| crystal | space group | system | method | result |
|---|---|---|---|---|
| ε-oxovanadium(V) phosphate | Cc | (010)-oriented surface, terminated by half a plane of O, with V beneath | r2SCAN meta-GGA | shift of the outer O atoms toward the vacuum, relative to the slab midplane -0.03 Å |
| Ba2In5P5 | Pnma | (001) surface, ending in P over In | r2SCAN+rVV10 | shift of the outer P atoms toward the vacuum, relative to the slab midplane 0.12 Å |
| zircon-type scandium orthoarsenate | I41/amd | (100)-oriented surface, O-terminated, with ScAsO2 beneath | r2SCAN meta-GGA | shift of the outer O atoms toward the vacuum, relative to the slab midplane -0.02 Å |
| zincospiroffite (Zn2Te3O8) | - | (001)-oriented surface, O-terminated, with Te beneath | r2SCAN meta-GGA | shift of the outer O atoms toward the vacuum, relative to the slab midplane 0.01 Å |
| orthorhombic La3B2N4 | Immm | (100)-oriented surface, La3B2N4-terminated, with La3B2N4 beneath | r2SCAN meta-GGA | shift of the outer B atoms toward the vacuum, relative to the slab midplane 0.07 Å; shift of the outer N atoms toward the vacuum, relative to the slab midplane -0.13 Å |
| KSmP4O12 | C2/c | (010) surface, ending in 2 O over 2 O | r2SCAN meta-GGA | shift of the outer O atoms toward the vacuum, relative to the slab midplane 0.03 Å |
| orthorhombic YBa4SbO8 | Cmmm | (101)-oriented surface, O-terminated, with Ba4YSbO6 beneath | r2SCAN meta-GGA | shift of the outer O atoms toward the vacuum, relative to the slab midplane 0.04 Å |
| monoclinic Sn2AgYS4 | P2/m | (100)-oriented surface, terminated by half a plane of AgSn, with 2 S beneath | r2SCAN meta-GGA | shift of the outer Ag atoms toward the vacuum, relative to the slab midplane -0.94 Å; shift of the outer Sn atoms toward the vacuum, relative to the slab midplane -0.24 Å |
| SrCaN2 | C2/m | (001) surface, ending in Ca over N | r2SCAN meta-GGA | shift of the outer Ca atoms toward the vacuum, relative to the slab midplane -0.10 Å |
| Ti6Sn2N | P-3m1 | (0001) surface, ending in Ti3Sn over N | r2SCAN meta-GGA | shift of the outer Sn atoms toward the vacuum, relative to the slab midplane 0.29 Å; shift of the outer Ti atoms toward the vacuum, relative to the slab midplane -0.06 Å |
| Mg2Sr Laves phase | - | (10-11)-oriented surface, terminated by half a plane of Mg, with Mg and Sr beneath | r2SCAN meta-GGA | shift of the outer Mg atoms toward the vacuum, relative to the slab midplane -0.34 Å |
| cubic IrNdSi | P213 | (100)-oriented surface, Ir-terminated, with Nd beneath | r2SCAN meta-GGA | shift of the outer Ir atoms toward the vacuum, relative to the slab midplane -0.07 Å |
| Tl2MnF5·H2O | Cmcm | (010) surface, ending in 2 F over 2 Tl | r2SCAN+U+rVV10 | shift of the outer F atoms toward the vacuum, relative to the slab midplane -0.08 Å |
| B2 IrY | - | (100)-oriented surface, terminated by half a plane of Ir, with Y beneath | r2SCAN meta-GGA | shift of the outer Ir atoms toward the vacuum, relative to the slab midplane -0.43 Å |
| orthorhombic RhTiSi | Pnma | (001)-oriented surface, Ti-terminated, with Si beneath | r2SCAN meta-GGA | shift of the outer Ti atoms toward the vacuum, relative to the slab midplane -0.25 Å |
| orthorhombic Ag2Sr | Imma | (001)-oriented surface, terminated by 2 Ag, with Sr beneath | r2SCAN meta-GGA | shift of the outer Ag atoms toward the vacuum, relative to the slab midplane -0.07 Å |